With HSE06 on r2SCAN geometries, we obtain for crystalline AlP (F-43m) containing 6.25 C_Al impurities per hundred Al sites (1.5×10²¹ cm⁻³) (periodically doped with neutral impurities, r2SCAN cell parameters from before doping, excluding SOC) (remark: not checked against measurements) a total magnetization per dopant atom of 0.99 Bohr magnetons, a local magnetization on C of 0.12 Bohr magnetons and a magnetic moment on the ligands of C of 0.17 Bohr magnetons.
With HSE06 on r2SCAN geometries, we obtain for crystalline AlAs (F-43m) containing 6.25 C_Al impurities per hundred Al sites (1.4×10²¹ cm⁻³) (periodically doped with neutral impurities, r2SCAN cell parameters from before doping, excluding SOC) (remark: not checked against measurements) a total magnetization per dopant atom of 0.86 Bohr magnetons, a local magnetization on C of 0.10 Bohr magnetons and a magnetic moment on the ligands of C of 0.17 Bohr magnetons.